DFT results

Os_{Al} in α-Al2O3 [R-3c] (charge +2, spin 3/2, about C3 symmetry, nucleus: O with 3 Al at 1.92 to 2.11 Å and 1 Os at 1.96 Å, 1.96 Å from the atom with the most spin, mean of 3 alike) was studied in r2SCAN on HSE06 geometries (remark: in a test radical the isotropic part was over 25% off the all-electron value), where its isotropic ¹⁷O hyperfine coupling a equals -4.59 MHz and its axial ¹⁷O hyperfine coupling b (A∥ = a + 2b) equals 2.60 MHz.

The (C_{O}–Zr_{Hf}) defect complex in baddeleyite-type HfO2 (charge -1, spin 1/2, on the O site with 4 Hf at a mean 2.20 Å, about C1 symmetry, nucleus: O with 4 Hf at 2.15 to 2.23 Å, 2.68 Å from the atom with the most spin) was studied in HSE06 hybrid DFT (remark: this charge is never the stable one), where its isotropic ¹⁷O hyperfine coupling a equals -11.6 MHz, its axial ¹⁷O hyperfine coupling b (A∥ = a + 2b) equals -5.38 MHz, its quadrupole coupling eQVzz/h of ¹⁷O equals -0.70 MHz, its field-gradient asymmetry η equals 0.22, its net spin on the atom (in its Voronoi cell) equals 0.034 electrons and its net s spin on the atom (in its PAW sphere) equals 0.001 electrons.

Within PBEsol on HSE06 geometries, Hf on Zr's site next to N on O's site in monoclinic ZrO2 [P21/c] (charge +2, spin 1/2, on the O site with 3 Zr at a mean 2.09 Å, about C1 symmetry, nucleus: O with 1 N at 1.38 Å and 3 Zr at 2.29 to 2.31 Å, 1.38 Å from the atom with the most spin) is found to have an isotropic ¹⁷O hyperfine coupling a of -6.40 MHz, an axial ¹⁷O hyperfine coupling b (A∥ = a + 2b) of -24.2 MHz, a quadrupole coupling eQVzz/h of ¹⁷O of -10.5 MHz and a net spin on the atom (in its Voronoi cell) of 0.142 electrons.

Pt_{Hf} in ordered Hf0.5Zr0.5O2 [Pc] (polar orthorhombic phase, Hf and Zr in alternate (001) planes, charge -1, spin 1/2, about C1 symmetry, nucleus: O with 1 Pt at 2.07 Å, 2 Zr at 2.18 to 2.27 Å and 1 Hf at 2.26 Å, 2.07 Å from the atom with the most spin) was studied in PBEsol on HSE06 geometries, where its isotropic ¹⁷O hyperfine coupling a equals -7.00 MHz, its axial ¹⁷O hyperfine coupling b (A∥ = a + 2b) equals -2.51 MHz, its quadrupole coupling eQVzz/h of ¹⁷O equals -4.46 MHz and its net spin on the atom (in its Voronoi cell) equals 0.013 electrons.

Within DD-PBE0 on HSE06 geometries, Mn_{Hf} in hafnon (HfSiO4) (charge -1, spin 2, about C2v symmetry, nucleus: O with 1 Si at 1.61 Å, 1 Hf at 2.07 Å and 1 Mn at 2.22 Å, 2.22 Å from the atom with the most spin, mean of 2 alike) is found to have an isotropic ¹⁷O hyperfine coupling a of -8.56 MHz, an axial ¹⁷O hyperfine coupling b (A∥ = a + 2b) of -1.93 MHz, a quadrupole coupling eQVzz/h of ¹⁷O of -3.02 MHz and a net spin on the atom (in its Voronoi cell) of 0.040 electrons.

The (Ge_{Y}–Ge_{Y}) defect complex in cubic Y2O3 (charge -1, spin 1/2, on the Y site with 6 O at a mean 2.28 Å and the Y site with 6 O at a mean 2.28 Å, about C1 symmetry, nucleus: O with 1 Ge at 1.84 Å and 3 Y at 2.35 to 2.44 Å, 1.84 Å from the atom with the most spin) was studied in r2SCAN on HSE06 geometries (remark: this charge is never the stable one; in a test radical the isotropic part was over 25% off the all-electron value), where its isotropic ¹⁷O hyperfine coupling a equals -58.2 MHz and its axial ¹⁷O hyperfine coupling b (A∥ = a + 2b) equals -13.9 MHz.

The (Hf_{Si}–Cu_{i}) defect complex in α-quartz SiO2 (charge 0, spin 1/2, about C1 symmetry, nucleus: O with 1 Si at 1.59 Å and 1 Hf at 1.93 Å, 4.04 Å from the atom with the most spin) was studied in r2SCAN on HSE06 geometries (remark: this charge is never the stable one; in a test radical the isotropic part was over 25% off the all-electron value), where its isotropic ¹⁷O hyperfine coupling a equals -16.8 MHz and its axial ¹⁷O hyperfine coupling b (A∥ = a + 2b) equals -1.01 MHz.